First-principles data

Formula & System & Method & Remark & Mean nearest-neighbor distance of Zn [Å] & Displacement of Zn from the lattice site [Å] & Magnetic moment per dopant [μB] & Mean nearest-neighbor distance of the replaced atom in the undoped host [Å] \\
\hline
cubic BN (F-43m) containing 1.3×10²¹ cm⁻³ substitutional Zn on B sites (1.56% site fraction) & periodic dopant array, charge state q = 0, cell fixed to the undoped r2SCAN lattice, local symmetry -43m & r²SCAN & not checked against measurements & 1.808 & 0.00 & 0.98 & 1.563 \\